Computed values

formula, symmetry, system, theory, remark, ¹⁷O HFC principal value Aii (lowest in magnitude) [MHz], oxygen-17 hyperfine interaction tensor eigenvalue with the middle absolute value [MHz], ¹⁷O principal hyperfine coupling constant (largest in magnitude) [MHz], core spin-polarisation contribution to A_iso(¹⁷O) [MHz]
monoclinic HfO2, P21/c, "Nb on Hf's site next to Si on Hf's site, charge -1, spin 1, about C1 symmetry, nucleus: O with 3 Hf at 2.11 to 2.24 Å and 1 Nb at 2.22 Å, 2.22 Å from the atom with the most spin", HSE06 hybrid DFT, -, -0.10, -2.10, 4.03, 1.44
alpha-Al2O3, R-3c, "Ca on Al's site next to Si on Al's site, charge -1, spin 1/2, about C1 symmetry, nucleus: O with 1 Si at 1.75 Å and 3 Al at 1.87 to 2.15 Å, 1.75 Å from the atom with the most spin", HSE06 hybrid DFT, this charge is never the stable one, -101, -102, -127, 4.50